DFT results

compound & space group & functional & formation energy [eV per atom] \\
\hline
orthorhombic NbVMo$_2$Se$_8$ & No. 25 & r2SCAN+D3(BJ) & -0.80 \\